DFT results

Mo2C (Pbcn), B migration by the interstitial mechanism / DFT-r2SCAN (remark: not checked against measurements) / activation energy for migration in the (010) plane neglecting zero-point energy: 2.54 eV / ZPE-corrected diffusion barrier in the (010) plane: 2.53 eV